According to HSE06, NaBaVF6 [P312] (+0.5% biaxial strain in the (0001) plane) has a maximum site-projected spin moment of 1.869 μ_B, an energy difference ΔE with respect to the unstrained lattice of 0.077 meV/atom and a ⟨σ∥⟩ (tension positive) of 0.339 GPa.

According to HSE06, Ga₂Al₂NSb₃ [Cm, monoclinic] has an atomic volume of 23.1 Å3/atom.